MgHg₂ZnTe₄ in P3m1 (+1.12% shear strain between [11-20] and [0001]) was studied in evGW0@r2SCAN, where its computed direct band gap equals 0.887 eV.
Mg₆ZrO₈ in Fm3̄m was studied in PBEsol+U+D3(BJ)-ATM, where its computed direct band gap equals 4.590 eV.
GeSi2 in I-4m2 (-3% biaxial strain in the (001) plane) was studied in WC (remark: doubtful: the gap is so narrow that the bands may be crossed or inverted), where its computed direct band gap equals 0.634 eV.
Within HSEsol, rhombohedral Sb₂Te₃ (+1.2% shear strain between [11-20] and [0001]) is found to have a computed direct band gap of 0.379 eV.
chalcopyrite CuBSe₂ (-1.5% uniaxial strain along [110]) was studied in HSE06 hybrid DFT, where its computed direct band gap equals 2.483 eV.
BaSb₂Al₂O₇ in R32 (+2.4% uniaxial strain along [11-20]) was studied in HSE06 hybrid DFT, where its computed direct band gap equals 4.689 eV.
Ba₅OSe₄ in Immm was studied in r2SCAN meta-GGA, where its computed direct band gap equals 2.424 eV.
AlNbO₄ in I4̄m2 was studied in M06-SX, where its computed direct band gap equals 3.870 eV.
Ba₂SrAs₂ in P3̄m1 (+1.5% biaxial strain in the (0001) plane) was studied in HSE06 hybrid DFT, where its computed direct band gap equals 1.022 eV, its strain energy Es equals 2.952 meV atom⁻¹ and its direction-averaged in-plane stress σip (positive for tension) equals 0.874 GPa.
KIn₂F₇ in Cmmm was studied in HSE06 hybrid DFT, where its computed direct band gap equals 6.207 eV.
Within TM, In₂GaP₂As in P3m1 is found to have a computed direct band gap of 0.237 eV.
Within r2SCANh, Cs2PdS2 in Immm is found to have a computed direct band gap of 2.393 eV.